Crystal & Space group & Method & Result \\
\hline
YRh2Ge2 & P4/nmm & DFT-r2SCAN & ⟨V_Bader⟩(Y) 15.4 Å3; ⟨V_Bader⟩(Rh) 20.0 Å3; ⟨V_Bader⟩(Ge) 16.1 Å3 \\
Ti2GeO6 & P42/mnm & DFT-r2SCAN & in-plane (ab) electron effective mass 3.1 m₀; me* along c 0.63 m₀ \\
Fe2CoRh6 & Fmmm & DFT-r2SCAN & partial DOS of Fe 3d states at EF per eV and Fe atom 0.54; partial DOS of Co 3d states at EF per eV and Co atom 0.88; partial DOS of Rh 4d states at EF per eV and Rh atom 1.29 \\
Mg6PdAu3 & P21/m & DFT-r2SCAN & partial DOS of Pd 4d states at EF per eV and Pd atom 0.13; partial DOS of Au 5d states at EF per eV and Au atom 0.042 \\
LaIr3Si2 & P6/mmm & DFT-r2SCAN & average Bader charge of La 1.69 e; average Bader charge of Ir -1.22 e; average Bader charge of Si 0.98 e \\
La4MgFe & F-43m & DFT-r2SCAN & distance between the nearest lanthanum and iron atoms 2.86 Å; Mg–Mg nearest-neighbor distance 3.14 Å; distance between the nearest lanthanum and magnesium atoms 3.52 Å \\
SrLaPt2In4 & Amm2 & DFT-r2SCAN & distance between the nearest platinum and indium atoms 2.79 Å; distance between the nearest lanthanum and platinum atoms 3.08 Å; distance between the nearest strontium and platinum atoms 3.08 Å \\
ScPS & Pnma & DFT-HSE06 & calculated E_gap 0.1 eV \\
C13H14N2O4S2 & P21 & DFT-HSE06 & calculated E_gap 4.9 eV \\
Ag6InSb & Pmm2 & DFT-r2SCAN & ⟨V_Bader⟩(Ag) 18.2 Å3; ⟨V_Bader⟩(In) 19.0 Å3; ⟨V_Bader⟩(Sb) 22.9 Å3 \\
BaPt(SO4)2 & C2/m & DFT-r2SCAN & effective hole mass parallel to b 1.5 m₀; hole effective mass along c 8.7 m₀ \\
Al2S3 (aluminum sulfide) & C2/m & DFT-r2SCAN & Al 3p orbital occupancy per atom 1.7; S 3p orbital occupancy per atom 4.7; centroid of the occupied S 3p PDOS (E_VBM = 0) -2.51 eV \\